Calculated properties

Experiment gives LiFeO2 (cubic, Fm-3m) a density of 4.368 g/cm³ (single crystal). r²SCAN+U predicts that monoclinic LiFeO2 in No. 12 has a D_calc of 4.38 g/cc and an energy above the convex hull of competing phases of 7 meV per atom.

r2SCAN meta-GGA predicts that tetragonal LiBaSF in No. 129 has a D_calc of 4.07 g/cc, an energy above the convex hull of competing phases of 36 meV per atom and an energy of cohesion of 4.63 eV per atom.

DFT (PBE) gives orthorhombic Ir4Be3B in No. 65 a D_calc of 15.59 g/cc, an energy above the convex hull of competing phases of 40 meV per atom, an energy of cohesion of 6.29 eV per atom and a DOS at E_F of 0.52 per eV per atom.

r²SCAN+rVV10 gives orthorhombic CsTl2VO4 in No. 44 a D_calc of 6.49 g/cc, an energy above the convex hull of competing phases of 14 meV per atom and an energy of cohesion of 4.64 eV per atom.

r2SCAN meta-GGA predicts that orthorhombic RhBC3N3 in No. 74 (non-spin-polarized) has a D_calc of 3.58 g/cc, an energy of cohesion of 6.05 eV per atom and a DOS at E_F of 0.064 per eV per atom.

r²SCAN+rVV10 predicts that AuF5 in C2/c has a D_calc of 6.43 g/cc, an energy above the convex hull of competing phases of 72 meV per atom, an energy of cohesion of 2.27 eV per atom and a DOS at E_F of 0.54 per eV per atom.

r²SCAN+rVV10 predicts that tetragonal Cs2MnCrCl6 in No. 139 has a D_calc of 3.71 g/cc, an energy above the convex hull of competing phases of 14 meV per atom and an energy of cohesion of 3.61 eV per atom.

As measured, VF3 (R-3c) has a density of 3.36 g/cm³ (292 K, pycnometer). r²SCAN+U+rVV10 gives orthorhombic VF3 in No. 62 a D_calc of 3.63 g/cc and an energy above the convex hull of competing phases of -129 meV per atom.

r2SCAN meta-GGA predicts that Be11C4N2 in R-3m has a D_calc of 2.41 g/cc, an energy above the convex hull of competing phases of 57 meV per atom and an energy of cohesion of 5.32 eV per atom.

r²SCAN+rVV10 predicts that tetragonal CsRb2I2Br in No. 139 has a D_calc of 3.67 g/cc, an energy above the convex hull of competing phases of 24 meV per atom and an energy of cohesion of 2.95 eV per atom.

In the lab, TlNO2 (Pm-3m) shows a density of 5.7 g/cm³ (298 K). r²SCAN+rVV10 gives TlNO2 in P3121 a D_calc of 6.60 g/cc, an energy above the convex hull of competing phases of 151 meV per atom and an energy of cohesion of 3.69 eV per atom.

r2SCAN meta-GGA gives hexagonal TlFe3Te3 in No. 176 a D_calc of 7.62 g/cc and an energy of cohesion of 3.37 eV per atom.